Simulation summary

a single Fe adatom on bare TiN(111), ending in Ti
functional: transition-state theory on RPBE with rev-vdW-DF2's prefactor
remark: the same calculation in r2SCAN+rVV10 missed its lab check on barriers; functionals disagree on its spin; the slab's magnetism may be an artefact
hopping rate per path in the easiest direction at 25 °C: 1.4e+10 s⁻¹
hopping rate per path in the easiest direction at 100 °C: 3.9e+10 s⁻¹

GaSb [F-43m], interstitial Cu at the intrinsic stacking fault on (111), charge +1
functional: HSE06 on r2SCAN geometries
remark: not checked against measurements
minimum segregation energy over sites in the planar fault, for the side of the polar fault on which the defect has the lower energy, negative if bound to the fault: -0.066 eV

w-Al₀.₆₇Sc₀.₃₃N(0001) capacitor (Pt(001) electrodes, shorted, V = 0), tFE = 8 cation layers, ordered alloy (minority-cation zigzag chains), Pt (fcc) strained to the FE, abrupt interfaces, single domain
functional: RPBE on r2SCAN+rVV10 geometries
remark: the same calculation in HSE06 missed its lab check; the electrode is strained by up to 5.8%
n-type SBH (polarization away from the interface): 1.61 eV
n-type SBH (polarization into the interface): 1.80 eV
hole injection barrier at the electrode from which the polarization points away: 1.23 eV
Schottky barrier for holes ΦBp (P toward the contact): 1.05 eV

electron-induced fragmentation of gas-phase RuI into I⁺, a neutral ruthenium atom and 2 outgoing electrons
functional: CCSD(T)//ωB97X-D3(BJ)
remark: not checked against measurements; includes a large, rough spin-orbit shift; an atom's spin-orbit lowering may be too small
0 K thermochemical limit for the reaction: 12.82 eV

RhAl [Pm-3m], V on Al's site at the antiphase boundary on (110), with a shift of 1/2[1-11], after sliding sideways from the ideal structure
functional: r²SCAN
magnetic moment of V far from the fault: 1.79 μ_B

zinc-blende BP [F-43m], Mo on B's site, charge -1, no free-carrier scattering, 1e20 defects/cm³
functional: HSE06 (partly with r2SCAN force constants) + T-matrix and Boltzmann transport
remark: the same calculation in r2SCAN missed its lab check on dopants that give free carriers; from a small supercell, whose images affect the defect strongly
average phonon-defect scattering rate at 1.5 THz due to force-constant changes only: 0.087 ns⁻¹
average phonon-defect scattering rate at 2 THz due to force-constant changes only: 0.28 ns⁻¹
average phonon-defect scattering rate at 3 THz due to force-constant changes only: 1.5 ns⁻¹
average phonon-defect scattering rate at 4 THz due to force-constant changes only: 5.1 ns⁻¹
average phonon-defect scattering rate at 6 THz due to force-constant changes only: 140 ns⁻¹
average phonon-defect scattering rate at 8 THz due to force-constant changes only: 180 ns⁻¹

hydroxylated bixbyite In₂O₃(111) with a bridging OH coverage of 3.4 per nm², in which 3.4 OH per nm² have been replaced by Cl, 1.78 nm^2 surface supercell
functional: r2SCAN+rVV10
surface-modification-induced change in vacuum level relative to the electrostatic potential at the slab center: 1.72 eV

unsupported 8-cation-layer ZrO₂ (100) slab cleaved from the tetragonal P42/nmc phase, Miller indices referred to a 3.6 × 3.6 × 5.2 Å cell, 5 H₂O adsorbed per 37 Å² surface cell on each side
functional: LDA on r2SCAN+rVV10 geometries
remark: not checked against measurements
relative energy (references: bulk monoclinic P21/c and free H₂O, 0 K): -370.0 meV per cation
polymorph energy of the bulk from which the slab was cut, measured from the monoclinic (P21/c) bulk: 54.7 meV per cation

amorphous HfSiO4, over 5 cells of 108 atoms
functional: PBE0-D3(BJ) on r2SCAN+rVV10 geometries
remark: a learned potential made the glass
calculated median Γ-point band gap including tail states: 6.60 eV

α-cristobalite SiO2(101) with 4.9 single silanols per nm², Ga atom (in C2H6GaO; bonded to O and C, and to 2 O of the surface) of the adsorbed product of the step O-GaEt2* + H2O → O-GaEt(OH)* + C2H6 (earlier: GaEt3 binds at O-H and loses Et as C2H6), coverage 0.61 per nm²
functional: HSE06 ΔSCF on r2SCAN+rVV10 geometries
remark: its lab check passed, but had no case like this; its calibration, in a metal, may not carry over; the product may have lower forms
gallium 2p3/2 ionisation energy referred to the adsorbate-free surface's vacuum level after calibration against a single measured line: 1123.59 eV

I* on Al/Ir-terminated IrAl(110)
functional: rev-vdW-DF2
closest I(ads)–Ir(surf) contact: 2.81 angstrom
closest I(ads)–Al(surf) contact: 2.94 angstrom

amorphous gallium zinc oxide with an atomic Ga:Zn ratio of 1:5, Zn atom (bonded to 5 O; 3.87 Å from the defect) at an O vacancy holding two H (charge 0; as two H on metals; the missing O was bonded to 4 Zn; nearest metals Zn at 1.7 Å, Zn at 1.8 Å, Zn at 2.8 Å, Zn at 2.9 Å and Zn at 3.7 Å)
functional: LAK on r2SCAN geometries
remark: such values missed their lab check; a learned potential made the glass; the sign means little, as η is near 1
⁶⁷Zn NQCC (C_Q): -17.2 MHz

polar orthorhombic (Pca21) ZrO2 with Ge on 6.25% of the cation sites, clamped to the polar phase's (111) plane at -1% biaxial strain, in its own lowest orientation, one quasi-random Zr30Ge2O64 cell
functional: r2SCAN+rVV10
remark: not checked against measurements
shortest cell edge in the pseudocubic setting: 5.023 angstrom
bpc (apc ≤ bpc ≤ cpc): 5.041 angstrom
longest pseudocubic lattice parameter: 5.284 angstrom

Mo adatom on free-standing graphene with a divacancy having 4 edge C atoms substituted by O, at its adsorption site
functional: r2SCAN+rVV10
QTAIM charge of Mo: 1.35 e
m_Hirshfeld(Mo): 2.60 μ_B
total spin magnetic moment: 4 μ_B
d_min(Mo–O): 1.95 angstrom
d_min(Mo–C): 2.01 angstrom

fragmentation of gaseous CuCl(OH)⁺ to Cu(OH)⁺ and a neutral Cl atom
functional: ωB97M-V//ωB97X-D3(BJ)
remark: not checked against measurements; unsure, as CCSD(T) disagrees; a ground state's spin is unsure
energy of dissociation at 0 K: 1.60 eV

amorphous HfO₂ with 6.7×10¹⁴ OH/cm², reaction [C4H11O3P]* + Ru(tmm)(CO)3 → [C4H11O3P]Ru(tmm)(CO)2* + CO (Ru(tmm)(CO)3 = tricarbonyl(trimethylenemethane)ruthenium) at a full inhibitor layer of butylphosphonic acid (bound by BuPO3H2 + OH* → PC4H10O3* + H2O; 3.3 per nm²), 10 Pa gas pressure, 1.19 nm² cell
functional: transition-state theory on ωB97M-V//r2SCAN+rVV10
remark: not checked against measurements; one patch of a glass that a learned potential made; with estimated vibrations
Arrhenius activation energy at 250 °C, relative to the adsorbed state: 2.16 eV
log10[k(250 °C)/s⁻¹] for the adsorbed precursor state reacting: -7.6
decadic logarithm of the reverse reaction rate constant, k in s⁻¹, at 250 °C: 7.8
kB T² d ln k_des/dT for the gaseous product at 250 °C: 0.11 eV
decadic logarithm of the rate constant for release of the gaseous product from the surface in s⁻¹ at 250 °C: 12.8
log10 of the reactive uptake coefficient at 250 °C: -20.1

beta-Ga₂O₃, Ga-site vacancy (V_{Ga}), 4-fold O-coordinated Ga site, mean distance 1.84 Å, total magnetic moment 2 μB for q = +1 and 1 μB for q = 0
functional: HISS
remark: the same atoms are lower as another defect; one charge is never the lowest (negative U); from an extrapolated curve; such barriers missed their lab check, and real ones can be far lower
classical electron capture barrier at charge +1 from the configuration coordinate diagram: 0.50 eV

isolated neutral Mg–Ag diatomic system, energetically lowest electronic state obtained
functional: scalar-relativistic r2SCAN
E_HOMO at R = 0.2 Å: -6.00 eV
E_HOMO at R = 0.25 Å: -6.03 eV
E_HOMO at R = 0.3 Å: -5.99 eV
E_HOMO at R = 0.35 Å: -5.70 eV
E_HOMO at R = 0.4 Å: -5.92 eV
E_HOMO at R = 0.45 Å: -6.06 eV

oxygen vacancy near the a-HfO₂/a-Al₂O₃ interface, 0.9 Å into the amorphous HfO2 from interface 1, total charge 0, reaction: among the atoms of the O vacancy + H2, a step that breaks Hf-H, Hf-H and Al-H and forms Hf-H, Hf-H and Al-H
functional: r²SCAN
remark: one path at one site in one model; a more direct path may be much lower; not checked against measurements
ΔE‡ (forward): 1.81 eV
reverse barrier: 1.81 eV

InGaZnO₄ in the amorphous state, O atom (bonded to 2 Ga and 2 Zn; 2.80 Å from the defect) at an O vacancy holding one H (charge +1; as H on metal; the missing O was bonded to 1 In, 1 Ga and 2 Zn; nearest metals Zn at 2.1 Å, Ga at 2.1 Å, In at 2.1 Å, Zn at 2.3 Å and Zn at 3.3 Å)
functional: r²SCAN
remark: not checked against measurements; a learned potential made the glass; without the cell's charged background, about 0.2 eV higher per unit of positive charge; with the core hole its sign may differ
initial-state O 1s core-level binding energy shift relative to the O average in the defect-free film: 0.15 eV
initial-state O 1s core-level binding energy shift relative to the same atom in the defect-free structure: -0.02 eV

bare Ir(111), O atom (bonded to 3 Ir of the surface) of reacted RuO4 (split into O3Ru (on Ir) and O (on Ir)), coverage 0.98 per nm²
functional: RPBE ΔSCF on r2SCAN+rVV10 geometries
remark: not checked against measurements; other products may be lower
BE(O 1s) + Φ(adsorbate-free surface) − BE(O 1s, O bonded to Ru in RuO₄ gas): -3.50 eV

gaseous SnH⁺, singlet, cation of: tin monohydride
functional: ωB97X-D3(BJ)
R_Sn–H: 1.748 angstrom

RuAl [Pm3̄m], Ni diffusing by the vacancy mechanism, substitutional on the Ru site, paired with V_Ru
functional: PBEsol on r2SCAN geometries
remark: not checked against measurements; activation energies built on it missed their lab check
barrier to long-range 3D migration: 2.46 eV
energy of the highest solute–vacancy exchange transition state above the lowest-energy solute–vacancy pair: 2.18 eV

dissociative (e,2e) reaction of gas-phase MoOS leading to neutral MoO and the S⁺ ion
functional: ωB97M-V//ωB97X-D3(BJ)
remark: not checked against measurements
0 K thermochemical limit for the reaction: 15.03 eV